{"compound": "Cu6TiGeS8", "space_group": "F-43m, No. 216", "method": "r2SCAN meta-GGA", "ε2^inter(0.5 eV)": 14, "ε2^inter(0.75 eV)": 14, "ε2^inter(1 eV)": 2.9, "ε2^inter(1.25 eV)": 1.9, "ε2^inter(1.5 eV)": 3.3, "ε2^inter(2 eV)": 5.9}
{"compound": "TiVSi2As2", "space_group": "P4mm", "method": "r2SCAN meta-GGA", "ε2^inter(3 eV)": 25, "ε2^inter(5 eV)": 17}
{"compound": "ScPt2Si3", "space_group": "C2/m, No. 12", "method": "r2SCAN meta-GGA", "ε2^inter(0.5 eV)": 34, "ε2^inter(0.75 eV)": 25, "ε2^inter(1 eV)": 18, "ε2^inter(1.25 eV)": 22, "ε2^inter(1.5 eV)": 26, "ε2^inter(2 eV)": 19}
{"compound": "Ca2Rh3In", "space_group": "R-3m, No. 166", "method": "r2SCAN meta-GGA", "ε2^inter(3 eV)": 8.0, "ε2^inter(5 eV)": 5.1}
{"compound": "YHf4Ru5", "space_group": "P4/mmm", "method": "r2SCAN meta-GGA", "ε2^inter(0.5 eV)": 24, "ε2^inter(0.75 eV)": 19, "ε2^inter(1 eV)": 20, "ε2^inter(1.25 eV)": 22, "ε2^inter(1.5 eV)": 25, "ε2^inter(2 eV)": 23}
{"compound": "Ca2Au3Zn4In", "space_group": "P-4m2", "method": "r2SCAN meta-GGA", "ε2^inter(3 eV)": 4.8, "ε2^inter(5 eV)": 5.4}
{"compound": "Y4CuTe2Se", "space_group": "P2/m", "method": "r2SCAN+rVV10", "ε2^inter(3 eV)": 7.8, "ε2^inter(5 eV)": 8.7}
{"compound": "Ca2Pt2Zn", "space_group": "C2/c, No. 15", "method": "r2SCAN meta-GGA", "ε2^inter(3 eV)": 10, "ε2^inter(5 eV)": 6.1}